DFT results

We ran r²SCAN on rhombohedral Cu₂Ga₂LaY₂ (R3̄m, rhombohedral) and found that its energy of formation is -0.5 eV/atom.
We ran r2SCAN + SOC on monoclinic Fe₂SSe₃ (Pm, monoclinic) and found that its r2SCAN gap with the coupling is 0.81 eV.
We ran r2SCAN+rVV10 shifted to the HSE06 gap on orthorhombic Cs₂Pt₃Se₆U (Fmmm, orthorhombic) and found that its refractive index at long wavelengths is 2.60, its electronic permittivity is 6.74, its refractive index at 589 nm is 2.82, its birefringence at long wavelengths is 0.221, its birefringence at 589 nm is 0.309 and its onset of direct absorption at 1 per μm is 1.82 eV.
When Sc6Ru5Ga (Immm) is calculated with r²SCAN, the unscreened plasma energy of free electrons is 4.14 eV, the least unscreened plasma energy over polarisations is 3.75 eV, the lowest plasmon is 11.72 eV, the sunlight absorbed by an opaque piece is 41 %, the daylight through a 10 nm film is 32 % and the width of hyperbolic range is 0.00 eV.
When TaMo2O8 (Cm) is calculated with r2SCAN+U, the Neel temperature is 24 K, the mean field temperature is 51 K, the Curie Weiss temperature is -51 K, the magnon bandwidth is 27 meV, the fastest magnon speed is 19 km/s and the slowest magnon speed is 1.3 km/s.
We ran r²SCAN on NiAs-type titanium arsenide and found that its colour CIELAB (L*) is 73, its colour CIELAB (a*) is 1, its colour CIELAB (b*) is 3 and its colour CIELAB (C*) is 3.
We ran r²SCAN on monoclinic Al₃GaZn₂ (C2/m, monoclinic) (remark: metallic, and in good metals electrons carry most of the heat) and found that its bulk over shear modulus is 3.83, its longitudinal sound speed is 4.79 km/s, its transverse sound speed is 2.11 km/s, its mean sound speed is 2.38 km/s, its Debye temperature is 283 K and its minimum lattice thermal conductivity is 0.80 W/(m K).
We ran r2SCAN+U on trigonal FeKMo₂O₈ (P3̄m1, trigonal) and found that its electrons per atom (filled shells, O 2p) is 4.8 and its band centre from the valence band top (filled shells, O 2p) is -1.86 eV.